{"compound": "Co2Ag2SiGe3", "space_group": "Pm", "method": "DFT-PBEsol", "remark": "doubtful: the cell and its end members may not have kept one structure", "energy of mixing from CoAgSi2 and CoAgGe2 in the Pmc21 structure [meV/atom]": -3.812}